formula, symmetry, theory, result
Mn6PtAu2, #71, r2SCAN, D_calc 11.05 g/cm³; energy relative to the most stable decomposition products 8 meV atom⁻¹; atomization energy per atom 3.95 eV/atom; total DOS at the Fermi energy 0.46 per eV per atom
ScTi2Co, #63, PBE, D_calc 4.84 g/cm³; atomization energy per atom 5.11 eV/atom; total DOS at the Fermi energy 1.39 per eV per atom
ordered LiBr0.25Cl0.75, #148, PBE, D_calc 2.13 g/cm³; energy relative to the most stable decomposition products 66 meV atom⁻¹; atomization energy per atom 3.25 eV/atom
Bi3SbF12, Pm, r2SCAN, D_calc 7.22 g/cm³; energy relative to the most stable decomposition products 24 meV atom⁻¹; atomization energy per atom 3.80 eV/atom